compound & space group & system & theory & substitution energy [eV] \\
\hline
Al2NP & P3m1 & Pb substituting for Al (3-fold site), 1 in 18 & DFT-LDA & 2.12 \\